Calculated properties

r2SCAN+rVV10 with HSE06 band edges run on MgIn2SnAs4 [I-42m], missing In atom (VIn) (remark: further charges may be stable) finished: ZPL (h⁺ capture at q = -3) = 0.74 eV, relaxation energy E_rel (hole capture, initial charge -3) = 0.10 eV, photoluminescence peak energy for radiative recombination of a valence-band hole with the defect in charge state -3 = 0.64 eV, free-to-bound emission linewidth at 300 K (hole capture in charge state -3) = 0.17 eV
HSE06 run on Cd3BeTe4(110) surface [I-42m], Te termination above 2 Cd, from the bulk band edges finished: E_vac − E_CBM = 3.6 eV
r2SCAN run on B6P [R-3m], self-trapped electron (remark: no self-trapped carrier was found) finished: self-trapping energy = 0.00 eV
r2SCAN with HSE06 band edges run on ferroelectric LiTaO3 [R3c], interstitial Cl finished: full width at half maximum of the emission band at 300 K for electron capture at charge 0 = 0.79 eV